First-principles data

| Formula | Space group | Case | Method | Remark | Result | experimental value |
|---|---|---|---|---|---|---|
| AlGa3P4S12Se4 | P1 | - | DFT-r2SCAN | - | crystal density 3.089 g/cc; mean nearest-neighbour distance 2.116 Å; a 8.001 Å; b 8.898 Å; unit-cell edge length c 9.916 Å; average bond length from Al to its 4 closest atoms 2.306 Å | - |
| MoPt9In2 | P4/mmm | neutral Pt vacancy (site 3 of 4), 24-atom cell | DFT-PBEsol | - | DOS within ~0.4 eV of EF 0.636 states/eV per atom | - |
| Nb3C | Pmmn | - | DFT-r2SCAN | - | average volume per atom 15.3 Å³ per atom | - |
| Sm-type lithium metal | - | (0001) facet, 7.4 Å thick film | r2SCAN+D4 | - | E_vac − EF 3.43 eV | Li (phase not stated): work function = 2.9 eV (polycrystal, not well substantiated, field emission) |
| Hf2TlC MAX phase | - | - | r2SCAN+SOC | doubtful: it includes the strain energy of another functional's geometry | formation energy -0.77 eV per atom | - |
| BaCa | R-3m | neutral N interstitial, 32-atom cell, Ca-rich | DFT-PBEsol | - | defect formation energy -1.80 eV | - |
| In2Si2O7 | Fd-3m | Te substituting for In, 1 in 8 | DFT-HSE06 | - | calculated maximum gap around the Fermi energy 3.450 eV; calculated E_gap (HOMO-LUMO) 0.000 eV | - |
| HfMo2S6 | P-31m | - | r2SCAN+D3(BJ) | - | formation energy -1.06 eV per atom | - |